Compound	Symmetry	observed	Theory	Result
Ca3YMg4	P4/mmm	-	r2SCAN	magnetization 0.018 T; spin polarization P at the Fermi energy -5 %
Co2FeAl	P4/mmm	Co2FeAl (Fm-3m): saturation magnetisation 1.23 T (bulk)	r2SCAN	magnetization 1.28 T; spin polarization P at the Fermi energy 80 %
Y2Nb2Ge2C	I4/mmm	-	r2SCAN	magnetization 0.025 T; spin polarization P at the Fermi energy -6 %
Ba3YFe2O9	P3m1	-	r2SCAN+U	magnetization 0.22 T
BaScSi	P4/nmm	-	r2SCAN	magnetization 0.10 T; spin polarization P at the Fermi energy 13 %
Cs2MnI5	P4/mmm	-	r2SCAN+U+rVV10	magnetization 0.13 T; spin polarization P at the Fermi energy 62 %
MgNi2O4	Pnma	-	r2SCAN+U	magnetization 0.37 T; spin polarization P at the Fermi energy 100 %
UNpO4	R-3m	-	r2SCAN+U	magnetization 0.72 T
Ni14PtGe	Amm2	-	r2SCAN	magnetization 0.63 T; spin polarization P at the Fermi energy -71 %
Y3Fe6CoNi2	R-3m	-	r2SCAN	magnetization 0.99 T; spin polarization P at the Fermi energy -30 %
BiCr4Se8	R-3m	-	r2SCAN	magnetization 0.41 T; spin polarization P at the Fermi energy 82 %
MoCoAs	Pnma	-	r2SCAN	magnetization 0.019 T; spin polarization P at the Fermi energy 37 %
Ca2YZn	P4mm	-	r2SCAN	magnetization 0.080 T; spin polarization P at the Fermi energy -7 %
Pb2UCl8	C2/m	-	r2SCAN+rVV10	magnetization 0.072 T
Ra6PuO8	Fm-3m	-	r2SCAN+U	magnetization 0.13 T
Sr4Cu2Mn3O8Se2	I4/mmm	-	r2SCAN	magnetization 0.49 T; spin polarization P at the Fermi energy 56 %
C14H13CuN3OS	P-1	-	r2SCAN+rVV10	magnetization 0.036 T
Ba12CaAu6	Im-3	-	r2SCAN	magnetization 0.009 T; spin polarization P at the Fermi energy -13 %
Tl2PbNpF8	I-4m2	-	r2SCAN	magnetization 0.16 T
YSc2Mg2	Cmcm	-	r2SCAN	magnetization 0.12 T; spin polarization P at the Fermi energy -6 %
Sc4Bi2N	I4/mmm	-	r2SCAN	magnetization 0.14 T; spin polarization P at the Fermi energy -18 %
CsBa2VCl8	P2/m	-	r2SCAN+U+rVV10	magnetization 0.063 T
K2CeNp2S6	C2/m	-	r2SCAN+rVV10	magnetization 0.29 T
FeCo3Ga2	P4/mmm	-	r2SCAN	magnetization 0.86 T; spin polarization P at the Fermi energy 17 %